[PW91] tetragonal YC2, uniaxial strain ε = -1% along [001]: mean density of states in a window of roughly ±0.2 eV centred on EF = 0.256 states/eV per atom, mean carrier speed at the Fermi energy = 9.308 10⁵ m/s, E_strained − E_unstrained = 2.093 meV per atom, uniaxial stress (+ tensile, − compressive) = -4.883 GPa
[MACE-MPA-0 (machine-learned potential)] Cu2ScGaO4 (R-3m), 2 + 2 superlattice: formation energy from the elements = -1.97 eV/atom
[PET-OMAD-S (machine-learned potential)] Li4Zn3CdAs4 (P-43m): formation energy from the elements = -0.49 eV/atom
[DFT-r2SCAN] ZrLi (Pm-3m) (remark: without LO-TO splitting): highest optical phonon frequency at Γ = 400 1/cm